DFT results

Compound; Space group; Theory; Result
HfZrTiNi4As4; Pm; DFT (r2SCAN); "stiffness coefficient c11 226 GPa; stiffness coefficient c12 102 GPa; stiffness coefficient c13 94.2 GPa; stiffness coefficient c22 232 GPa; stiffness coefficient c23 107 GPa; stiffness coefficient c33 272 GPa"
MnPd2Ag; P4/mmm, no. 123; DFT (r2SCAN); "real relative permittivity (n² − k²) at 633 nm 2.2; ε2 at 633 nm 27"